Compound, Symmetry, Theory, Remark, Net magnetic moment [μB/atom]
HfMn2C2, #2, DFT-r2SCAN, the magnetic order is undecided, 0.96
Rb2TiNbSe4, P3m1, r2SCAN+rVV10, the magnetic order is undecided, 0.12